1. interstitial molecular O2 in amorphous gallium zinc oxide (Ga:Zn = 5:1): HISS (remark: a learned potential made the glass; not checked against measurements; it may sooner change its charge at most sites; a lower hop is often missed; one hop doesn't show how mobile it is) standard deviation over sites beside voids of the lowest single-hop barrier (charge 0, O2 moves to another place) 1.07 eV